First-principles data

## PtNi4CuAl6 (P4mm), V_Al[0] center (next to 6 Al, 2 Cu and 6 Ni), 24-site supercell, all Δμ = 0 relative to the elemental phases
mBEEF results
remark: doubtful: it includes the strain energy of another functional's geometry
E_form: 2.73 eV

## TiVRhGa (F-43m)
GGA-PBEsol results
formation energy per atom: -0.54 eV atom⁻¹

## CdZn2STe2 (Imm2), Br_S center, 1 of 5 replaced
AM05 results
calculated maximum bandgap in the neighbourhood of the Fermi energy: 0.717 eV
calculated energy gap between occupied and unoccupied states: 0.000 eV

## HfCrN (P4/nmm), Mn_Cr center, 1 of 8 replaced
MACE-MPA-0 (machine-learned potential) results
substitution energy E_sub: 0.21 eV